DFT results

crystal, case, theory, remark, result
c-silicon, "As_Si-Si_i, spin-polarized, total moment 0 μB at charge state +3 and 1 μB at charge state +2", DFT (r2SCAN), one charge is never the lowest (negative U); the pair isn't bound at some charges; one charge would lose its carrier to a band; this method missed its lab check, ε(3+/2+) − E_v -0.02 eV; E_c − ε(3+/2+) 0.79 eV
the reaction CH3CHCH* → CH3CCH* + H* on Rh(100), -, RPBE//rev-vdW-DF2, not checked against measurements, "reaction energy E_rxn, non-interacting separate adsorbates -0.67 eV"